At the PBEsol level, Co₃Fe₄Ni (I4/mmm, No. 139) (on the lattice of Fe4Co3Pt) shows a theoretical band gap of 0.00 eV.

At the HSE06+D3(BJ) level, Hf₃S₅Se₃Sn (P3m1, No. 156) shows a theoretical band gap of 1.21 eV.

According to PBEsol, Co₂Hf₂InIr₂Sn (P4̄m2, No. 115) has a theoretical band gap of 0.00 eV.

At the HSE06 level, Ru3NiAl4 (Cmmm) shows a theoretical band gap of 0.00 eV.

At the HSE06 level, Ca₂HfO₆Ti (I4/m, No. 87) (+2.4% uniaxial strain along [100]) shows a theoretical band gap of 4.49 eV.

According to LDA, Ge₂Pt₃Si₂Zr (Pm, No. 6) has a theoretical band gap of 0.00 eV.

According to HISS+SOC, UCd2O5 (C2/c) (+3% biaxial strain in the (001) plane, other dimensions held) has a theoretical band gap of 4.50 eV.

According to LDA, BaCrLi₂O₄ (I4̄2m, No. 121) (spins 90° spiral) has a theoretical band gap of 0.62 eV.

At the HSE06 level, BeCd₃S₂Se₂ (R3m, No. 160) (on the lattice of BeZn3S2Se2) shows a theoretical band gap of 2.54 eV.

In the lab, unstrained NiPS3 (monoclinic, C2/m) shows a band gap of 1.6 eV (approximate). According to HSEsol, NiPS₃ (C2/m, No. 12) (+1% uniaxial strain along [100]) has a theoretical band gap of 2.67 eV.

As measured, unstrained Nb3B4 (Immm) has a band gap of 0 eV (metallic, no gap). At the r2SCAN level, Nb3B4 (Immm) (+4.5% shear strain between [010] and [100]) shows a theoretical band gap of 0.00 eV.

According to vdW-DF3-opt1, In7AlN8 (Amm2) has a theoretical band gap of 0.00 eV.

At the r2SCAN level, In₃MnNi₂ (P4/mmm, No. 123) (at 6 GPa) shows a theoretical band gap of 0.00 eV.

According to HSE06, BiO₅Tl₂ (C2/c, No. 15) (-2.25% uniaxial strain along [100]) has a theoretical band gap of 0.00 eV.

Measurements on unstrained HfO3Sr (cubic perovskite, Pm-3m) find a band gap of 6.1 eV. According to PBEsol, HfO₃Sr (Cmcm, No. 63) (+2% uniaxial strain along [100], other dimensions held) has a theoretical band gap of 3.49 eV.

According to HSE06, SnTe₄Ti (Cmc2₁, No. 36) has a theoretical band gap of 0.57 eV.